Simulation summary

We ran PBE+D3(BJ) on W2Mo2S3Se5 in Cm (-1% biaxial strain in the (100) plane) (remark: doubtful) and found that its average electron effective mass is 0.48 m0.
When HfZr2SiO8 in Pmmm is calculated with DFT (r2SCAN), the average electron effective mass is 0.61 m0.
When Ge3SiO8 in Cmmm (+1.5% biaxial strain in the (100) plane) is calculated with DFT (r2SCAN), the average electron effective mass is 0.29 m0.
When cubic lithium antimonide (+2.4% biaxial strain parallel to (111), zero out-of-plane strain) is calculated with DFT-PBEsol, the average electron effective mass is 0.36 m0.